We ran LAK on Ca$_2$O$_6$TiZr (space group #225) and found that its V/N is 13 Å³/atom.
We ran DFT-r2SCAN on a 2D sheet of PtS and found that its calculated band gap is 0.0 eV.